{"compound": "layered hexagonal ZnO doped with 33.3 cat% Mn, held flat", "system": "stress-free, Zn32Mn16O48 SQS supercell, one configuration", "method": "HSE06 on r2SCAN+rVV10 geometries", "remark": "not checked against measurements; an electronic state is unsure", "valence band edge relative to the wurtzite VBM, with levels aligned at the anions [eV]": 0.39, "conduction band edge position relative to the wurtzite conduction band edge, aligned at the anions [eV]": 0.10}
{"compound": "sphalerite-type AlN with Sr and Hf occupying 8.33% and 8.33% of the cation sublattice, respectively", "system": "stress-free, Al40Sr4Hf4N48 SQS supercell, one configuration", "method": "HSE06 on r2SCAN+rVV10 geometries", "remark": "not checked against measurements", "valence band edge relative to the wurtzite VBM, with levels aligned at the anions [eV]": -0.08, "conduction band edge position relative to the wurtzite conduction band edge, aligned at the anions [eV]": -0.51}
{"compound": "Mg/Hf co-doped rocksalt AlN with 25% Mg and 25% Hf on the cation sites", "system": "stress-free, Al24Mg12Hf12N48 SQS supercell, one configuration", "method": "HSE06 on r2SCAN+rVV10 geometries", "remark": "not checked against measurements", "valence band edge relative to the wurtzite VBM, with levels aligned at the anions [eV]": 0.50, "conduction band edge position relative to the wurtzite conduction band edge, aligned at the anions [eV]": -0.82}